tetragonal P42/nmc phase of Hf₀.₅Zr₀.₅O₂ with Al (3.12% of cation sites) and Y (3.12% of cation sites), charge-balanced by vacancies on 1.56% of the O sublattice, relaxed lattice parameters and positions (zero stress), one Hf₁₅Zr₁₅AlYO₆₃ SQS, no configurational averaging; r²SCAN+rVV10; CN_eff(Y) 7.8; average bond length of Y 2.321 Å; CN_eff(O) 3.2; average bond length of O 2.127 Å
tetragonal (P42/nmc) HfO2 with Y on 6.25% of the cation sites and Ta on 6.25% of the cation sites, stress-free, one quasi-random Hf28Y2Ta2O64 cell; r²SCAN+rVV10 (remark: the tetragonal cell is distorted, and is tetragonal only on average); CN_eff(Y) 7.7; average bond length of Y 2.308 Å; CN_eff(Hf) 6.6; average bond length of Hf 2.134 Å; CN_eff(Ta) 5.3; average bond length of Ta 1.972 Å
anatase-phase TiO₂ with 1 Ti replaced by Y and 1 O replaced by F in a cell of 16 formula units, most stable configuration found, stress-free, Pm symmetry; r²SCAN+rVV10 (remark: not checked against measurements); CN_eff(Y) 5.8; maximum displacement of yttrium atoms from their ideal sites 0.01 Å; maximum displacement of oxygen atoms from their ideal sites 0.38 Å; maximum displacement of fluorine atoms from their ideal sites 0.62 Å
polar Pca2₁ Hf₀.₅Zr₀.₅O₂ containing Y on 6.25% of cation sites together with compensating O-site vacancies on 1.56% of O sites, epitaxially strained to the (111) plane of the polar phase at +1% biaxial strain, in its own lowest-energy orientation, single Hf₁₅Zr₁₅Y₂O₆₃ SQS; r²SCAN+rVV10; CN_eff(Y) 6.4; average bond length of Y 2.266 Å; CN_eff(Hf) 6.7; average bond length of Hf 2.137 Å; CN_eff(Zr) 6.6; average bond length of Zr 2.147 Å
polar Pca2₁ phase of ZrO₂ with 6.25 cat.% Y and 6.25 cat.% Ta, film orientation (001), +2% biaxial strain, Zr₂₈Y₂Ta₂O₆₄ simulation cell, one quasi-random structure; r²SCAN+rVV10; CN_eff(Y) 6.7; average bond length of Y 2.282 Å; CN_eff(Zr) 6.5; average bond length of Zr 2.155 Å; CN_eff(Ta) 6.1; average bond length of Ta 2.039 Å
tetragonal (P42/nmc) phase of ZrO₂ doped with Y on 6.25% of cation sites, with 1.56% of the O sites vacant for charge compensation, epitaxially strained to the (111) plane of the polar phase at +2% biaxial strain, in its own lowest-energy orientation, single Zr₃₀Y₂O₆₃ SQS; r²SCAN+rVV10 (remark: the tetragonal cell is distorted, and is tetragonal only on average); CN_eff(Y) 7.6; average bond length of Y 2.327 Å; CN_eff(Zr) 6.4; average bond length of Zr 2.148 Å; CN_eff(O) 3.3; average bond length of O 2.157 Å
polar orthorhombic (Pca21) ZrO2 with Y on 12.5% of the cation sites and W on 6.25% of the cation sites, stress-free, one quasi-random Zr26Y4W2O64 cell; r²SCAN+rVV10; CN_eff(Y) 6.7; average bond length of Y 2.267 Å; CN_eff(Zr) 6.6; average bond length of Zr 2.143 Å; CN_eff(W) 5.5; average bond length of W 1.928 Å
vacancy-compensated Pbcn-HfO₂ containing 6.25 at.% Y and 3.12 at.% Ce on a cation basis with 1.56% of its O sites empty, relaxed lattice parameters and positions (zero stress), one Hf₂₉Y₂CeO₆₃ SQS, no configurational averaging; r²SCAN+rVV10; CN_eff(Y) 6.0; average bond length of Y 2.270 Å; CN_eff(Hf) 5.7; average bond length of Hf 2.077 Å; CN_eff(Ce) 6.3; average bond length of Ce 2.272 Å
dual cation-doped m-HfO₂ (P21/c) with Y on 12.5% and Si on 6.25% of cation sites and charge-compensating vacancies on 3.12% of O sites, relaxed lattice parameters and positions (zero stress), one Hf₂₆Y₄Si₂O₆₂ SQS, no configurational averaging; r²SCAN+rVV10; CN_eff(Y) 6.7; average bond length of Y 2.265 Å; CN_eff(Hf) 6.4; average bond length of Hf 2.115 Å; CN_eff(Si) 4.3; average bond length of Si 1.699 Å
HfO₂ with the monoclinic P21/c structure, Y acceptors on 12.5% of the cation sublattice, O-site vacancies (3.12%) providing charge compensation, epitaxially strained to the (111) plane of the polar phase at +2% biaxial strain, in its own lowest-energy orientation, single Hf₂₈Y₄O₆₂ SQS; r²SCAN+rVV10; CN_eff(Y) 6.7; average bond length of Y 2.276 Å; CN_eff(Hf) 6.5; average bond length of Hf 2.117 Å; CN_eff(O) 3.3; average bond length of O 2.128 Å
charge-compensated Y-doped HfO₂, space group Pbcn (No. 60), 6.25% cation-site doping, 1.56% of O sites vacant, relaxed lattice parameters and positions (zero stress), one Hf₃₀Y₂O₆₃ SQS, no configurational averaging; r²SCAN+rVV10; CN_eff(Y) 5.4; average bond length of Y 2.224 Å; CN_eff(Hf) 5.7; average bond length of Hf 2.078 Å; CN_eff(O) 2.9; average bond length of O 2.084 Å
P21/c monoclinic Hf₀.₅Zr₀.₅O₂ with cation-site Y (3.12%) and anion-site H (1.56%), relaxed lattice parameters and positions (zero stress), one Zr₁₆Hf₁₅YO₆₃H SQS, no configurational averaging; r²SCAN+rVV10; CN_eff(Y) 6.9; average bond length of Y 2.241 Å; CN_eff(Hf) 6.7; average bond length of Hf 2.127 Å; CN_eff(Zr) 6.7; average bond length of Zr 2.140 Å
dual cation-doped m-HfO₂ (P21/c) with Y on 6.25% and Sc on 6.25% of cation sites and charge-compensating vacancies on 3.12% of O sites, relaxed lattice parameters and positions (zero stress), one Hf₂₈Y₂Sc₂O₆₂ SQS, no configurational averaging; r²SCAN+rVV10; CN_eff(Y) 6.7; average bond length of Y 2.266 Å; CN_eff(Hf) 6.6; average bond length of Hf 2.121 Å; CN_eff(Sc) 5.8; average bond length of Sc 2.107 Å
Y,Ta:HfO₂, orthorhombic Pbcn, 3.12% Y + 3.12% Ta on cation sites, relaxed lattice parameters and positions (zero stress), one Hf₃₀YTaO₆₄ SQS, no configurational averaging; r²SCAN+rVV10; CN_eff(Y) 5.8; average bond length of Y 2.223 Å; CN_eff(Hf) 5.8; average bond length of Hf 2.081 Å; CN_eff(Ta) 5.8; average bond length of Ta 1.989 Å
monoclinic (P21/c) ZrO2 with Y on 6.25% of the cation sites, Si on 3.12% of the cation sites and compensating vacancies on 1.56% of the O sites, stress-free, one quasi-random Zr29Y2SiO63 cell; r²SCAN+rVV10; CN_eff(Y) 6.5; average bond length of Y 2.251 Å; CN_eff(Zr) 6.5; average bond length of Zr 2.133 Å; CN_eff(Si) 4.0; average bond length of Si 1.674 Å
Y-doped rutile TiO₂ with 2 Y replacing Ti and 2 interstitial H per 8 formula units, lowest arrangement found, stress-free, space group Ima2; r²SCAN+rVV10 (remark: not checked against measurements); CN_eff(Y) 6; maximum displacement of yttrium atoms from their ideal sites 0.00 Å; maximum displacement of oxygen atoms from their ideal sites 0.22 Å; average H bond length 0.972 Å; minimum H bond distance d_min 0.972 Å; CN_eff(H) 1
tetragonal (P42/nmc) Hf0.5Zr0.5O2 with Y on 12.5% of the cation sites and Nb on 12.5% of the cation sites, stress-free, one quasi-random Hf12Zr12Y4Nb4O64 cell; r²SCAN+rVV10; CN_eff(Y) 7.8; average bond length of Y 2.312 Å; CN_eff(Hf) 6.8; average bond length of Hf 2.145 Å; CN_eff(Zr) 6.7; average bond length of Zr 2.150 Å
Hf₀.₅Zr₀.₅O₂ in the polar orthorhombic Pca2_1 structure with La replacing 6.25% and Y replacing 6.25% of the cations, charge-balanced by vacancies on 3.12% of the O sites, relaxed lattice parameters and positions (zero stress), one Hf₁₄Zr₁₄La₂Y₂O₆₂ SQS, no configurational averaging; r²SCAN+rVV10; CN_eff(Y) 6.7; average bond length of Y 2.287 Å; CN_eff(O) 3.3; average bond length of O 2.147 Å
HfO₂ with the monoclinic P21/c structure, Y acceptors on 6.25% of the cation sublattice, O-site vacancies (1.56%) providing charge compensation, epitaxially strained to the (111) plane of the polar phase at +1% biaxial strain, in its own lowest-energy orientation, single Hf₃₀Y₂O₆₃ SQS; r²SCAN+rVV10; CN_eff(Y) 6.2; average bond length of Y 2.233 Å; CN_eff(Hf) 6.6; average bond length of Hf 2.117 Å; CN_eff(O) 3.4; average bond length of O 2.119 Å
tetragonal P42/nmc phase of HfO₂ with Y (3.12% of cation sites) and Sc (3.12% of cation sites), charge-balanced by vacancies on 1.56% of the O sublattice, relaxed lattice parameters and positions (zero stress), one Hf₃₀YScO₆₃ SQS, no configurational averaging; r²SCAN+rVV10 (remark: the tetragonal cell is distorted, and is tetragonal only on average); CN_eff(Y) 7.6; average bond length of Y 2.318 Å; CN_eff(Hf) 6.6; average bond length of Hf 2.134 Å; CN_eff(Sc) 5.6; average bond length of Sc 2.116 Å
non-polar orthorhombic (Pbcn) HfO2 with Y on 6.25% of the cation sites, Ti on 3.12% of the cation sites and compensating vacancies on 1.56% of the O sites, stress-free, one quasi-random Hf29Y2TiO63 cell; r²SCAN+rVV10; CN_eff(Y) 5.9; average bond length of Y 2.228 Å; CN_eff(Hf) 5.7; average bond length of Hf 2.079 Å; CN_eff(Ti) 4.7; average bond length of Ti 1.897 Å
ZrO₂:Y,Ta (6.25 and 6.25 cat%, respectively) in the monoclinic P21/c phase, relaxed lattice parameters and positions (zero stress), one Zr₂₈Y₂Ta₂O₆₄ SQS, no configurational averaging; r²SCAN+rVV10; CN_eff(Y) 6.8; average bond length of Y 2.253 Å; CN_eff(Zr) 6.7; average bond length of Zr 2.142 Å; CN_eff(Ta) 6.6; average bond length of Ta 2.046 Å
tetragonal (P42/nmc) phase of ZrO₂ doped with Y on 12.5% of cation sites, with 3.12% of the O sites vacant for charge compensation, epitaxially strained to the (001) plane of the polar phase at +2% biaxial strain, in its own lowest-energy orientation, single Zr₂₈Y₄O₆₂ SQS; r²SCAN+rVV10 (remark: the tetragonal cell is distorted, and is tetragonal only on average); CN_eff(Y) 6.9; average bond length of Y 2.329 Å; CN_eff(Zr) 6.3; average bond length of Zr 2.146 Å; CN_eff(O) 3.3; average bond length of O 2.163 Å
tetragonal (P42/nmc) Hf0.5Zr0.5O2 with Y on 6.25% of the cation sites, Ce on 3.12% of the cation sites and compensating vacancies on 1.56% of the O sites, stress-free, one quasi-random Zr15Hf14Y2CeO63 cell; r²SCAN+rVV10; CN_eff(Y) 7.8; average bond length of Y 2.316 Å; CN_eff(Hf) 6.4; average bond length of Hf 2.129 Å; CN_eff(Zr) 6.9; average bond length of Zr 2.163 Å
monoclinic (P21/c) ZrO2 with Y on 6.25% of the cation sites and compensating vacancies on 1.56% of the O sites, stress-free, one quasi-random Zr30Y2O63 cell; r²SCAN+rVV10; CN_eff(Y) 6.8; average bond length of Y 2.270 Å; CN_eff(Zr) 6.6; average bond length of Zr 2.138 Å; CN_eff(O) 3.4; average bond length of O 2.145 Å
monoclinic (P21/c) HfO2 with Y on 6.25% of the cation sites and Nb on 6.25% of the cation sites, clamped to the polar phase's (001) plane at 0% biaxial strain, in its own lowest orientation, one quasi-random Hf28Y2Nb2O64 cell; r²SCAN+rVV10; CN_eff(Y) 6.7; average bond length of Y 2.244 Å; CN_eff(Hf) 6.7; average bond length of Hf 2.126 Å; CN_eff(Nb) 6.5; average bond length of Nb 2.042 Å
monoclinic (P21/c) ZrO2 with Y on 6.25% of the cation sites, Gd on 6.25% of the cation sites and compensating vacancies on 3.12% of the O sites, stress-free, one quasi-random Zr28Y2Gd2O62 cell; r²SCAN+rVV10; CN_eff(Y) 6.7; average bond length of Y 2.281 Å; CN_eff(Zr) 6.5; average bond length of Zr 2.136 Å; CN_eff(Gd) 6.6; average bond length of Gd 2.312 Å
monoclinic P21/c phase of Hf₀.₅Zr₀.₅O₂ with 6.25 cat.% Y, a compensating O-vacancy site fraction of 1.56% and an uncompensated one of 3.12%, relaxed lattice parameters and positions (zero stress), one Hf₁₅Zr₁₅Y₂O₆₁ SQS, no configurational averaging; r²SCAN+rVV10 (remark: an electronic state is unsure); CN_eff(Y) 6.7; average bond length of Y 2.266 Å; CN_eff(Hf) 6.3; average bond length of Hf 2.118 Å; CN_eff(Zr) 6.4; average bond length of Zr 2.137 Å
tetragonal P42/nmc phase of Hf₀.₅Zr₀.₅O₂ with Al (6.25% of cation sites) and Y (6.25% of cation sites), charge-balanced by vacancies on 3.12% of the O sublattice, relaxed lattice parameters and positions (zero stress), one Hf₁₄Zr₁₄Al₂Y₂O₆₂ SQS, no configurational averaging; r²SCAN+rVV10 (remark: the tetragonal cell is distorted, and is tetragonal only on average); CN_eff(Y) 7.0; average bond length of Y 2.316 Å; CN_eff(O) 3.3; average bond length of O 2.119 Å
Hf₀.₅Zr₀.₅O₂ in the polar orthorhombic Pca2_1 structure with Y replacing 6.25% and Sc replacing 6.25% of the cations, charge-balanced by vacancies on 3.12% of the O sites, relaxed lattice parameters and positions (zero stress), one Hf₁₄Zr₁₄Y₂Sc₂O₆₂ SQS, no configurational averaging; r²SCAN+rVV10 (remark: the polar phase is strongly distorted); CN_eff(Y) 7.1; average bond length of Y 2.294 Å; CN_eff(Hf) 6.6; average bond length of Hf 2.127 Å; CN_eff(Zr) 6.5; average bond length of Zr 2.146 Å
dual cation-doped m-Hf₀.₅Zr₀.₅O₂ (P21/c) with Y on 12.5% and Ti on 6.25% of cation sites and charge-compensating vacancies on 3.12% of O sites, relaxed lattice parameters and positions (zero stress), one Hf₁₃Zr₁₃Y₄Ti₂O₆₂ SQS, no configurational averaging; r²SCAN+rVV10; CN_eff(Y) 6.4; average bond length of Y 2.249 Å; CN_eff(Hf) 6.5; average bond length of Hf 2.120 Å; CN_eff(Zr) 6.6; average bond length of Zr 2.142 Å
TiO₂:Y (rutile, 2 Y_Ti + 1 V_O in 8 f.u.), lowest-energy arrangement considered, (101) film with in-plane lattice parameters fixed to those of MoO₂, SG P1; r²SCAN+rVV10 (remark: not checked against measurements); CN_eff(Y) 5.9; maximum displacement of yttrium atoms from their ideal sites 0.17 Å; maximum displacement of oxygen atoms from their ideal sites 0.29 Å